DFT results

When tetragonal Ba4Bi2O [No. 139] is calculated with DFT-HSE06, the ΔHf is -1.60 eV atom⁻¹.
When monoclinic NiAuBi3 [No. 11] is calculated with DFT-r2SCAN, the ΔHf is 0.02 eV atom⁻¹.
When CaRuSi [P4/nmm] is calculated with DFT-r2SCAN, the ΔHf is -0.72 eV atom⁻¹.
We ran DFT-r2SCAN on γ2-CoZn13 and found that its ΔHf is -0.05 eV atom⁻¹.
When orthorhombic Ba2MnTe3 [No. 62] is calculated with SCAN, the ΔHf is -1.53 eV atom⁻¹.
We ran DFT-r2SCAN on monoclinic Ba2Mg(PO4)2 [No. 14] and found that its ΔHf is -3.06 eV atom⁻¹.
When tetragonal Ag3GeTe4 [No. 121] is calculated with r²SCAN+rVV10, the ΔHf is -0.04 eV atom⁻¹.
When orthorhombic ScMg2 [No. 63] is calculated with DFT-r2SCAN, the ΔHf is -0.02 eV atom⁻¹.